Relaxed structures from a DFT study of PH adsorbed on Co/Si-terminated CoSi2(110)

They can include metastable forms and reference structures, such as a clean host or a free molecule. Learned potentials proposed many of the starting structures, and made any amorphous part.

A slab (Co30HPSi60), relaxed in rev-vdW-DF2 with the first 54 atoms held:
92
Lattice="11.3475 0 0 -3.7825 10.6985 0 0 0 22.5" pbc="T T F"
Co 0 0 6
Si 6.935 0.446 6
Si 9.456 1.337 6
Co 5.043 1.783 6
Si 0.63 2.229 6
Si 3.152 3.12 6
Co -1.261 3.566 6
Si 5.674 4.012 6
Si 8.195 4.904 6
Co 3.783 5.349 6
Si -0.63 5.795 6
Si 1.891 6.687 6
Co -2.522 7.132 6
Si 4.413 7.578 6
Si 6.935 8.47 6
Co 2.522 8.915 6
Si -1.891 9.361 6
Si 0.63 10.253 6
Si 1.261 0.446 7.891
Co 8.195 0.892 7.891
Si 3.783 1.337 7.891
Si 6.304 2.229 7.891
Co 1.891 2.675 7.891
Si 8.826 3.12 7.891
Si 0 4.012 7.891
Co 6.935 4.458 7.891
Si 2.522 4.904 7.891
Si 5.043 5.795 7.891
Co 0.63 6.241 7.891
Si 7.565 6.687 7.891
Si -1.261 7.578 7.891
Co 5.674 8.024 7.891
Si 1.261 8.47 7.891
Si 3.782 9.361 7.891
Co -0.63 9.807 7.891
Si 6.304 10.253 7.891
Co 0 0 9.783
Si 6.935 0.446 9.783
Si 9.456 1.337 9.783
Co 5.043 1.783 9.783
Si 0.63 2.229 9.783
Si 3.152 3.12 9.783
Co -1.261 3.566 9.783
Si 5.674 4.012 9.783
Si 8.195 4.904 9.783
Co 3.783 5.349 9.783
Si -0.63 5.795 9.783
Si 1.891 6.687 9.783
Co -2.522 7.132 9.783
Si 4.413 7.578 9.783
Si 6.935 8.47 9.783
Co 2.522 8.915 9.783
Si -1.891 9.361 9.783
Si 0.63 10.253 9.783
Co 1.898 2.684 11.614
Co 0.625 6.232 11.613
Co -0.626 9.804 11.608
Si 1.273 0.453 11.664
Co 8.208 0.884 11.715
Si 3.783 1.333 11.695
Si 6.288 2.217 11.694
Si 8.825 3.128 11.671
Si -0.01 4.003 11.696
Co 6.92 4.453 11.68
Si 2.519 4.907 11.695
Si 5.019 5.79 11.695
Si 7.57 6.677 11.672
Si -1.273 7.574 11.696
Co 5.677 8.033 11.719
Si 1.248 8.457 11.684
Si 3.753 9.353 11.708
Si 6.324 10.255 11.665
Co 0.039 0.012 13.52
Si 6.845 0.41 13.476
Si 0.652 2.228 13.531
Si 5.605 3.989 13.498
Si 8.241 4.912 13.522
Si -0.625 5.792 13.528
Si 4.314 7.547 13.473
Si -1.876 9.37 13.532
Si 9.459 1.344 13.624
Co 5.01 1.766 13.574
Si 3.081 3.09 13.555
Co 10.078 3.548 13.558
Co 3.74 5.337 13.582
Si 1.796 6.646 13.573
Co 8.811 7.13 13.557
Si 6.95 8.46 13.622
Co 2.438 8.886 13.564
Si 0.531 10.222 13.569
P 5.907 10.106 15.012
H 6.771 10.415 16.116

A slab (Co30HPSi60), relaxed in rev-vdW-DF2 with the first 54 atoms held:
92
Lattice="11.3475 0 0 -3.7825 10.6985 0 0 0 22.5" pbc="T T F"
Co 0 0 6
Si 6.935 0.446 6
Si 9.456 1.337 6
Co 5.043 1.783 6
Si 0.63 2.229 6
Si 3.152 3.12 6
Co -1.261 3.566 6
Si 5.674 4.012 6
Si 8.195 4.904 6
Co 3.783 5.349 6
Si -0.63 5.795 6
Si 1.891 6.687 6
Co -2.522 7.132 6
Si 4.413 7.578 6
Si 6.935 8.47 6
Co 2.522 8.915 6
Si -1.891 9.361 6
Si 0.63 10.253 6
Si 1.261 0.446 7.891
Co 8.195 0.892 7.891
Si 3.783 1.337 7.891
Si 6.304 2.229 7.891
Co 1.891 2.675 7.891
Si 8.826 3.12 7.891
Si 0 4.012 7.891
Co 6.935 4.458 7.891
Si 2.522 4.904 7.891
Si 5.043 5.795 7.891
Co 0.63 6.241 7.891
Si 7.565 6.687 7.891
Si -1.261 7.578 7.891
Co 5.674 8.024 7.891
Si 1.261 8.47 7.891
Si 3.782 9.361 7.891
Co -0.63 9.807 7.891
Si 6.304 10.253 7.891
Co 0 0 9.783
Si 6.935 0.446 9.783
Si 9.456 1.337 9.783
Co 5.043 1.783 9.783
Si 0.63 2.229 9.783
Si 3.152 3.12 9.783
Co -1.261 3.566 9.783
Si 5.674 4.012 9.783
Si 8.195 4.904 9.783
Co 3.783 5.349 9.783
Si -0.63 5.795 9.783
Si 1.891 6.687 9.783
Co -2.522 7.132 9.783
Si 4.413 7.578 9.783
Si 6.935 8.47 9.783
Co 2.522 8.915 9.783
Si -1.891 9.361 9.783
Si 0.63 10.253 9.783
Co 1.898 2.686 11.609
Co 0.635 6.239 11.616
Co -0.659 9.821 11.64
Si 1.232 0.465 11.711
Co 8.199 0.868 11.665
Si 3.783 1.347 11.697
Si 6.289 2.212 11.701
Si 8.836 3.124 11.681
Si -0.01 4.009 11.696
Co 6.929 4.441 11.658
Si 2.53 4.907 11.696
Si 5.032 5.785 11.687
Si 7.575 6.664 11.666
Si -1.257 7.585 11.676
Co 5.693 8.03 11.717
Si 1.242 8.476 11.683
Si 3.758 9.352 11.703
Si 6.329 10.264 11.705
Si 6.898 0.445 13.521
Si 9.395 1.384 13.545
Si 0.699 2.293 13.538
Si 5.647 4.011 13.513
Si 8.226 4.916 13.525
Si -0.62 5.801 13.524
Co -2.502 7.134 13.511
Si 4.319 7.549 13.463
Si 0.56 10.246 13.549
Co 11.288 0.132 13.633
Co 5.022 1.78 13.574
Si 3.097 3.093 13.562
Co 10.087 3.555 13.574
Co 3.761 5.336 13.572
Si 1.832 6.664 13.555
Si 6.954 8.42 13.623
Co 2.46 8.908 13.561
Si -1.94 9.393 13.553
H 5.024 9.861 15.159
P 6.459 9.794 15.347

A slab (Co30HPSi60), relaxed in rev-vdW-DF2 with the first 54 atoms held:
92
Lattice="11.3475 0 0 -3.7825 10.6985 0 0 0 22.5" pbc="T T F"
Co 0 0 6
Si 6.935 0.446 6
Si 9.456 1.337 6
Co 5.043 1.783 6
Si 0.63 2.229 6
Si 3.152 3.12 6
Co -1.261 3.566 6
Si 5.674 4.012 6
Si 8.195 4.904 6
Co 3.783 5.349 6
Si -0.63 5.795 6
Si 1.891 6.687 6
Co -2.522 7.132 6
Si 4.413 7.578 6
Si 6.935 8.47 6
Co 2.522 8.915 6
Si -1.891 9.361 6
Si 0.63 10.253 6
Si 1.261 0.446 7.891
Co 8.195 0.892 7.891
Si 3.783 1.337 7.891
Si 6.304 2.229 7.891
Co 1.891 2.675 7.891
Si 8.826 3.12 7.891
Si 0 4.012 7.891
Co 6.935 4.458 7.891
Si 2.522 4.904 7.891
Si 5.043 5.795 7.891
Co 0.63 6.241 7.891
Si 7.565 6.687 7.891
Si -1.261 7.578 7.891
Co 5.674 8.024 7.891
Si 1.261 8.47 7.891
Si 3.782 9.361 7.891
Co -0.63 9.807 7.891
Si 6.304 10.253 7.891
Co 0 0 9.783
Si 6.935 0.446 9.783
Si 9.456 1.337 9.783
Co 5.043 1.783 9.783
Si 0.63 2.229 9.783
Si 3.152 3.12 9.783
Co -1.261 3.566 9.783
Si 5.674 4.012 9.783
Si 8.195 4.904 9.783
Co 3.783 5.349 9.783
Si -0.63 5.795 9.783
Si 1.891 6.687 9.783
Co -2.522 7.132 9.783
Si 4.413 7.578 9.783
Si 6.935 8.47 9.783
Co 2.522 8.915 9.783
Si -1.891 9.361 9.783
Si 0.63 10.253 9.783
Co 0.595 6.237 11.613
Co 5.678 8.033 11.59
Co -0.607 9.805 11.611
Si 1.278 0.435 11.69
Co 8.194 0.867 11.685
Si 3.782 1.33 11.666
Si 6.309 2.236 11.7
Co 1.911 2.676 11.651
Si 8.812 3.116 11.698
Si 0.009 4.011 11.669
Co 6.924 4.472 11.683
Si 2.497 4.923 11.683
Si 5.025 5.817 11.726
Si 7.564 6.7 11.719
Si -1.269 7.591 11.688
Si 1.271 8.45 11.695
Si 3.776 9.325 11.7
Si 6.336 10.244 11.704
Si 6.841 0.355 13.492
Si 9.56 1.335 13.483
Co 4.991 1.745 13.506
Si 0.66 2.195 13.543
Co -1.202 3.56 13.507
Si 5.572 4.016 13.541
Co -2.515 7.262 13.537
Si 3.156 3.204 13.571
Si 8.26 4.943 13.55
Co 3.652 5.496 13.551
Si -0.666 5.832 13.599
Si 1.652 6.631 13.621
Si 4.555 7.641 13.586
Si 6.847 8.45 13.566
Co 2.543 8.775 13.576
Si -1.732 9.432 13.593
Si 0.646 10.184 13.58
Co -3.712 10.64 13.575
P 6.853 4.643 15.352
H 7.306 3.31 15.652

A slab (Co30HPSi60), relaxed in rev-vdW-DF2 with the first 54 atoms held:
92
Lattice="11.3475 0 0 -3.7825 10.6985 0 0 0 22.5" pbc="T T F"
Co 0 0 6
Si 6.935 0.446 6
Si 9.456 1.337 6
Co 5.043 1.783 6
Si 0.63 2.229 6
Si 3.152 3.12 6
Co -1.261 3.566 6
Si 5.674 4.012 6
Si 8.195 4.904 6
Co 3.783 5.349 6
Si -0.63 5.795 6
Si 1.891 6.687 6
Co -2.522 7.132 6
Si 4.413 7.578 6
Si 6.935 8.47 6
Co 2.522 8.915 6
Si -1.891 9.361 6
Si 0.63 10.253 6
Si 1.261 0.446 7.891
Co 8.195 0.892 7.891
Si 3.783 1.337 7.891
Si 6.304 2.229 7.891
Co 1.891 2.675 7.891
Si 8.826 3.12 7.891
Si 0 4.012 7.891
Co 6.935 4.458 7.891
Si 2.522 4.904 7.891
Si 5.043 5.795 7.891
Co 0.63 6.241 7.891
Si 7.565 6.687 7.891
Si -1.261 7.578 7.891
Co 5.674 8.024 7.891
Si 1.261 8.47 7.891
Si 3.782 9.361 7.891
Co -0.63 9.807 7.891
Si 6.304 10.253 7.891
Co 0 0 9.783
Si 6.935 0.446 9.783
Si 9.456 1.337 9.783
Co 5.043 1.783 9.783
Si 0.63 2.229 9.783
Si 3.152 3.12 9.783
Co -1.261 3.566 9.783
Si 5.674 4.012 9.783
Si 8.195 4.904 9.783
Co 3.783 5.349 9.783
Si -0.63 5.795 9.783
Si 1.891 6.687 9.783
Co -2.522 7.132 9.783
Si 4.413 7.578 9.783
Si 6.935 8.47 9.783
Co 2.522 8.915 9.783
Si -1.891 9.361 9.783
Si 0.63 10.253 9.783
Co 8.211 0.904 11.612
Co 1.897 2.672 11.646
Co 6.933 4.442 11.641
Co 0.633 6.256 11.643
Co 5.668 8.026 11.644
Co -0.645 9.795 11.613
Si 1.247 0.436 11.703
Si 3.801 1.328 11.7
Si 6.287 2.213 11.705
Si 8.858 3.128 11.714
Si 0.002 4.021 11.698
Si 2.525 4.91 11.686
Si 5.04 5.789 11.686
Si 7.562 6.677 11.698
Si -1.294 7.57 11.714
Si 1.278 8.485 11.706
Si 3.764 9.37 11.701
Si 6.318 10.261 11.703
Si 0.657 2.24 13.537
Si 3.198 3.093 13.525
Si 5.666 3.969 13.535
Si 8.167 4.875 13.539
Co 3.783 5.349 13.539
Si -0.606 5.823 13.537
Si 1.903 6.731 13.533
Si 4.371 7.607 13.528
Si 6.903 8.458 13.54
Co 0 -0.001 13.565
Si 7.234 0.556 13.578
Si 9.491 1.363 13.604
Co 5.072 1.689 13.63
Co -1.231 3.598 13.584
Co 8.794 7.101 13.584
Co 2.494 9.01 13.63
Si -1.925 9.335 13.603
Si 0.332 10.143 13.577
P 5.674 0 15.041
H 5.674 0 16.474
